Simulation summary

Within DD-r²SCAN, Os on In's site in bixbyite In2O3 (space group Ia-3) (on the In site with 6 O neighbours at a mean 2.18 Å, net spin 2 μB at charge +3 and 3 μB at charge +2, in a metastable form at charge +3) (remark: such values missed their lab check) is found to have a reorganization energy in charge state +3, from the optimized geometry of charge state +2 of 0.82 eV, a S (q = +3, from the q = +2 geometry) of 19, an effective mode energy in charge state +3, one-dimensional +3/+2 configuration coordinate of 39 meV, a reorganization energy in charge state +2, from the optimized geometry of charge state +3 of 0.94 eV, a S (q = +2, from the q = +3 geometry) of 21 and an effective mode energy in charge state +2, one-dimensional +3/+2 configuration coordinate of 40 meV.

Within rev-vdW-DF2, Ta(CH3)(NH3)Cl2* → Ta(CH3)(NH2)Cl2* + H* on the N-terminated ε-TaN(10-11) surface (remark: this method puts whole depositions too far uphill) is found to have an energy change of the surface reaction, each species adsorbed on its own of -1.26 eV.

the gas-phase addition Mo((CH3)3CN)2Cl2 + Si2H6 → Mo(SiH3NC(CH3)3)((CH3)3CN)(SiH3)Cl2 was studied in transition-state theory with Eckart tunneling on r²SCAN-D4//ωB97X-D3(BJ) (remark: not checked against measurements; may be far slower at low pressure), where its log10 k_HPL at 100 °C (k in cm³/molecule/s) equals -30.7, its log10 k_HPL at 200 °C (k in cm³/molecule/s) equals -27.5, its log10 k_HPL at 300 °C (k in cm³/molecule/s) equals -25.4 and its log10 k_HPL at 400 °C (k in cm³/molecule/s) equals -23.9.

Within transition-state theory on HSE06-D3(BJ)//r²SCAN+rVV10 with a ωB97M-V cluster correction, the reaction N-H* + MgCp2 → N-Mg(C5H5)* + CpH (first ligand exchange) on α-cristobalite SiO2(101) surface with 4.9 NH2/nm² (simulation box cross-sectional area: 1.63 nm2) (remark: r2SCAN+rVV10 missed its lab check on barriers; the surface is metastable, as it has a lower form) is found to have a base-10 logarithm of the forward reaction rate constant (s⁻¹) from the adsorbed complex at 100 °C of 0.6, a base-10 logarithm of the forward reaction rate constant (s⁻¹) from the adsorbed complex at 200 °C of 3.2, a base-10 logarithm of the forward reaction rate constant (s⁻¹) from the adsorbed complex at 300 °C of 4.9 and a base-10 logarithm of the forward reaction rate constant (s⁻¹) from the adsorbed complex at 400 °C of 6.1.